Crystal & Case & Theory & WBI(Hf–N_leaving) & IAO charge on the central Hf atom [e] & Charge of the departing N atom in the intrinsic atomic orbital basis [e] & Wiberg bond index of the forming Hf–O bond \\
\hline
second transition structure for Hf-N bond cleavage by H$_{3}$PO$_{4}$ in aqueous solution, Hf(OH)$_{3}$-NHHf(OH)$_{3}$ cluster for the oxidised surface of a nitride of Hf & 3 further explicit waters, etchant at 1 mol/L, a path on which the metal first binds the new group; at this point: Hf-O forms & ωB97M-V/SMD//B3LYP-D4 & 0.51 & 1.71 & -0.95 & 0.11 \\